Task: estimate the r²SCAN ΔSCF on HSE06 geometries result for a C atom (bonded to 2 H at 1.08 to 1.09 Å and 2 Si at 1.95 to 1.98 Å; bonded to the added H; 0.7 Å into the amorphous SiO2 from the interface at the Si face (0001) of 4H-SiC) at interstitial H (charge 0; spin moment 1 μB; 1.2 Å into the amorphous SiO2 from the interface at the Si face (0001) of 4H-SiC) in a stack of SiO2 on the polar faces of 4H-SiC (remark: atoms' shifts narrowly missed their lab check; one small model of the interface; the mean of any spin-split line).
Answer: C 1s core-level shift relative to the same atom in the defect-free structure -0.14 eV

Task: estimate the r²SCAN ΔSCF on r²SCAN+rVV10 geometries result for a C atom (in C4H12N2Si; bonded to 3 H and N; one of 4 alike) of the adsorbed product of the step O-SiH(NMe2)2* + H → O-Si(NMe2)2* + H2 (earlier: SiH(NMe2)3 binds at O-H and loses NMe2 as HNMe2) on OH-terminated α-cristobalite SiO₂(101) bearing 4.9 single Si–OH groups per square nanometer (at a coverage of 0.61/nm²) (remark: not checked against measurements; the product may have lower forms).
Answer: shift in carbon 1s binding energy from that of carbon bonded to 3 H and N in tris(dimethylamino)silane vapour -0.03 eV

Task: estimate the r²SCAN ΔSCF on r²SCAN+rVV10 geometries result for a C atom (in C9H24HfN3; bonded to 2 H, N and C; one of 3 alike) of the adsorbed product of the step O-H* + Hf(NEtMe)4 → O-Hf(NEtMe)3* + HNEtMe on chlorinated α-Al₂O₃(0001), with 5.1 terminal Cl and 5.1 bridging OH per nm² (at a coverage of 0.73/nm²) (remark: not checked against measurements; the product may have lower forms).
Answer: C 1s CLS relative to C bonded to 2 H, one N and one C in an isolated Hf(NEtMe)4 molecule 1.48 eV, initial-state C 1s binding-energy shift with respect to C bonded to 2 H, N and C in the gas-phase Hf(NEtMe)4 molecule 2.33 eV and carbon 1s core-level shift, final-state component, relative to C bonded to 2 H, N and C in gaseous TEMAH -0.85 eV

Q: What does r²SCAN ΔSCF on r²SCAN+rVV10 geometries give for a C atom (bonded to 3 H and Ga, and to Hf of the surface) of intact adsorbed GaMe3 on bare monoclinic HfO2(001) (coverage 0.95 per nm²) (remark: not checked against measurements; the surface is metastable, as it has a lower form)?
A: The chemical shift ΔE_b of the C 1s core level relative to C with 3 H and one Ga as bonded neighbours in an isolated Ga(CH3)3 molecule is -0.61 eV, the initial-state contribution to the C 1s core-level shift relative to C bonded to 3 H and Ga in gaseous GaMe3 is 0.93 eV and the relaxation part of the C 1s core-level binding-energy shift relative to C with 3 H and Ga neighbors in isolated gas-phase GaMe3 is -1.54 eV.

Task: estimate the r²SCAN ΔSCF on r²SCAN+rVV10 geometries result for a C atom (bonded to H, 2 C and Ru; C-C 1.42 to 1.44 Å, C-Ru 2.24 Å; one of 5 alike) of intact adsorbed RuCp2 on adsorbate-free Ir(111) (at a coverage of 0.98/nm²) (remark: not checked against measurements; partly dissociated, with a bond stretched by over 18%; at best metastable, as a reacted form is lower; a charge-transfer final state, so the main line may lie higher).
Answer: C 1s core-level shift relative to C bonded to H, 2 C and Ru in gas-phase RuCp2 (adsorbate-free surface's work function added) 0.04 eV and final-state (screening) part of the C 1s shift (relative to C bonded to H, 2 C and Ru in gaseous RuCp2, after adding the adsorbate-free surface's work function) -2.15 eV

Task: estimate the RPBE ΔSCF on r²SCAN+rVV10 geometries result for a C atom (bonded to 3 H and C; one of 3 alike) of intact adsorbed NEt3 on bare W(110) (coverage 0.88 per nm²) (remark: not checked against measurements; the hole is probably overscreened in this small cell; a charge-transfer final state, so the main line may lie higher).
Answer: core-level C 1s binding-energy shift (relative to C bonded to 3 H and C in gaseous NEt3, after adding the adsorbate-free surface's work function) 0.01 eV

Task: estimate the HSE06 ΔSCF on r²SCAN+rVV10 geometries result for a C atom (in C6H18N3Ti; bonded to 3 H and N; one of 6 alike) of the adsorbed product of the step O-H* + Ti(NMe2)4 → O-Ti(NMe2)3* + HNMe2 on Ge(100)-(2×1), with one OH and one H on each dimer, and every OH on the same side of the row (coverage 0.78 per nm²) (remark: not checked against measurements; the product may have lower forms).
Answer: carbon 1s core-level binding-energy shift relative to C bonded to 3 H and N in gaseous Ti[N(CH3)2]4, mean of 8 atoms of this kind -0.94 eV

Task: estimate the r²SCAN ΔSCF on r²SCAN+rVV10 geometries result for a C atom (in C11H13Hf; bonded to H, 2 C and Hf; one of 10 alike) of reacted HfCp2Me2 (split into C11H13FHf (with F from the slab, with no bond to the surface) and CH3 (on Si)) on β-Si₃N₄(0001) carrying 6.0 F nm⁻² and 6.0 NH nm⁻² (at a coverage of 0.67/nm²) (remark: not checked against measurements; other products may be lower).
Answer: core-level C 1s binding-energy shift (relative to C bonded to H, 2 C and Hf in gaseous HfCp2Me2) -0.14 eV, initial-state part of the C 1s shift (relative to C bonded to H, 2 C and Hf in gaseous HfCp2Me2) 0.59 eV and final-state (screening) part of the C 1s shift (relative to C bonded to H, 2 C and Hf in gaseous HfCp2Me2) -0.73 eV

Task: estimate the PBEsol ΔSCF on r²SCAN+rVV10 geometries result for a C atom (in C11H19O2; bonded to 4 C; one of 2 alike) of reacted 2,2,6,6-tetramethyl-3,5-heptanedione (enol) (split into C11H19O2 (on Mo) and H (on O)) on Mo(110) with half a monolayer of O adsorbed at three-fold hollows in a (2×1) pattern (at a coverage of 0.55/nm²) (remark: not checked against measurements; other products may be lower).
Answer: core-level C 1s binding-energy shift (relative to C bonded to 4 C in gaseous Hthd, a mean over 2 such atoms, after adding the adsorbate-free surface's work function) -0.27 eV

Task: estimate the r²SCAN ΔSCF on r²SCAN+rVV10 geometries result for a C atom (bonded to 3 H and C; 3.5 Å above the adsorbate-free surface's top heavy atom; one of 3 alike) of intact adsorbed Si(OEt)4 on adsorbate-free Cu(111) (at a coverage of 0.67/nm²) (remark: not checked against measurements).
Answer: core-level C 1s binding-energy shift (relative to C bonded to 3 H and C in gaseous Si(OEt)4, after adding the adsorbate-free surface's work function) -0.43 eV, initial-state part of the C 1s shift (relative to C bonded to 3 H and C in gaseous Si(OEt)4, after adding the adsorbate-free surface's work function) 1.37 eV and final-state (screening) part of the C 1s shift (relative to C bonded to 3 H and C in gaseous Si(OEt)4, after adding the adsorbate-free surface's work function) -1.80 eV

Q: What does PBEsol ΔSCF on r²SCAN+rVV10 geometries give for a C atom (in C13H17HfO; bonded to H, 2 C and Hf; one of 8 alike) of reacted Hf(MeCp)2Me(OMe) (split into C13H17HfO (on O) and CH3 (on Ru)) on O-precovered Ru(0001) (0.25 ML, hcp sites, 2×2) (at a coverage of 0.57/nm²) (remark: not checked against measurements; other products may be lower; a charge-transfer final state, so the main line may lie higher)?
A: The core-level C 1s binding-energy shift (relative to C bonded to H, 2 C and Hf in gaseous Hf(MeCp)2Me(OMe), a mean over 8 such atoms, after adding the adsorbate-free surface's work function) is 0.00 eV.

Q: What does PBEsol ΔSCF on r²SCAN+rVV10 geometries give for a C atom (in C2H5Zn; bonded to 2 H, C and Zn) of the adsorbed product of the step N-H* + ZnEt2 → N-ZnEt* + C2H6 on (111) face of TiN with NH filling all positions of the missing next nitrogen layer (at a coverage of 1.08/nm²) (remark: not checked against measurements; an idealized termination; the product may have lower forms; the hole is probably overscreened in this small cell)?
A: The core-level C 1s binding-energy shift (relative to C bonded to 2 H, C and Zn in gaseous ZnEt2, after adding the adsorbate-free surface's work function) is -2.33 eV.